Calculations on the (110) surface of TaNbP2 [Pmm2] (8.2 Å film) with PET-OMAD-S (machine-learned potential) yield a surface energy σ of 2.48 J m⁻².

Calculations on a (11-20)-oriented rhombohedral Ge₅Si₂C₃ surface [R3m, no. 160] (5.2 Å film) with LDA (remark: doubtful: it includes the strain energy of another functional's geometry) yield a surface energy σ of 0.98 J m⁻².